First-principles data

Task: estimate the HISS+SOC result for K3FrF4 (Cmmm, #65) (remark: without LO-TO splitting).
Answer: top optical phonon 278 cm⁻¹

Q: What does r²SCAN give for Zn4CdSe3Te2 (R3m, #160) (remark: without LO-TO splitting)?
A: The top optical phonon is 232 cm⁻¹.

Q: What does r²SCAN give for WRu3 (P4/mmm) (remark: without LO-TO splitting)?
A: The top optical phonon is 210 cm⁻¹.

Q: What does SevenNet-0 (machine-learned potential) give for Pd2HfMg (Fm-3m, #225) (remark: without LO-TO splitting)?
A: The top optical phonon is 238 cm⁻¹.

Task: estimate the HSE result for Ni2ZrSi2 (I4/mmm, #139) (+1.2% biaxial strain in the (001) plane) (remark: without LO-TO splitting).
Answer: top optical phonon 481 cm⁻¹

Task: estimate the GGA-PBEsol result for Cd3Mg2Te5 (I-4m2, #119) (+0.8% uniaxial strain along [100]) (remark: without LO-TO splitting).
Answer: top optical phonon 273 cm⁻¹

Q: What does r²SCAN give for RbSrMg4 (F-43m) (remark: without LO-TO splitting)?
A: The top optical phonon is 202 cm⁻¹.

Q: What does EAM (force field) give for PdPt8 (I4/mmm, #139) (remark: without LO-TO splitting)?
A: The top optical phonon is 170 cm⁻¹.

Task: estimate the LDA result for BeSrSbH (P3m1, #156) (-3% uniaxial strain along [0001]) (remark: without LO-TO splitting).
Answer: top optical phonon 1506 cm⁻¹

Q: What does SG4 give for GaIn5P4Sb2 (C222, #21) (+0.5% uniaxial strain along [010]) (remark: without LO-TO splitting)?
A: The top optical phonon is 322 cm⁻¹.

Task: estimate the MACE-MPA-0 (machine-learned potential) result for Sc2Ga3N5 (Imm2) (remark: without LO-TO splitting).
Answer: top optical phonon 643 cm⁻¹

Q: What does GGA-PBEsol give for Zn3MgSTe3 (R3m, #160) (remark: without LO-TO splitting)?
A: The top optical phonon is 329 cm⁻¹.

Task: estimate the PET-OMAD-S (machine-learned potential) result for CrB-type YGe (Cmcm) (-0.8% biaxial strain in the (001) plane) (remark: without LO-TO splitting).
Answer: top optical phonon 210 cm⁻¹

Q: What does r²SCAN give for Zr2HfO (Cmmm, #65) (remark: without LO-TO splitting)?
A: The top optical phonon is 523 cm⁻¹.

Q: What does r²SCAN give for B3N2P (I-4m2, #119) (-0.75% biaxial strain in the (110) plane) (remark: without LO-TO splitting)?
A: The top optical phonon is 1062 cm⁻¹.

Q: What does HSE give for Ga2Ag2GeO6 (C2/m, #12) (at 9 GPa) (remark: without LO-TO splitting)?
A: The top optical phonon is 681 cm⁻¹.

Q: What does GGA-PBEsol give for Bi3AuNi (P21/m, #11) (+6.75% shear strain between [010] and [001]) (remark: without LO-TO splitting)?
A: The top optical phonon is 214 cm⁻¹.

Task: estimate the HSE result for Y2LaNC2 (P-3m1, #164) (+2% biaxial strain in the (0001) plane, other dimensions held) (remark: without LO-TO splitting).
Answer: top optical phonon 459 cm⁻¹

Task: estimate the r²SCAN result for Cu5Au3 (Cmmm, #65) (at 6 GPa) (remark: without LO-TO splitting).
Answer: top optical phonon 224 cm⁻¹

Q: What does HSE give for AlNbO4 (F-43m) (remark: without LO-TO splitting)?
A: The top optical phonon is 1059 cm⁻¹.

Q: What does r²SCAN give for Pt4Nb (I4/m, #87) (remark: without LO-TO splitting)?
A: The top optical phonon is 171 cm⁻¹.

Q: What does MACE-MPA-0 (machine-learned potential) give for RhNiBaP2 (I-4m2, #119) (remark: without LO-TO splitting)?
A: The top optical phonon is 293 cm⁻¹.

Task: estimate the GGA-PBEsol result for Al2In2PSb3 (R3m, #160) (remark: without LO-TO splitting).
Answer: top optical phonon 411 cm⁻¹

Task: estimate the r²SCAN result for Al3InSb4 (Pmm2, #25) (-1.6% uniaxial strain along [100]) (remark: without LO-TO splitting).
Answer: top optical phonon 334 cm⁻¹